Q: What does DFT (r2SCAN) give for the (110) facet of D022 Al3V (space group I4/mmm, no. 139)?
A: The work function φ is 4.08 eV.

Q: What does DFT (r2SCAN) give for the (010) facet of Zr-Pt compound ZrPt (space group Cmcm, no. 63)?
A: The work function φ is 3.79 eV.

Q: What does DFT (r2SCAN) give for the (110) facet of L12 InMg3 (space group Pm-3m, no. 221)?
A: The work function φ is 3.76 eV.

Q: What does DFT (r2SCAN) give for the (100) facet of La-Mg-Al compound LaMgAl (space group Pnma, no. 62)?
A: The work function φ is 2.20 eV.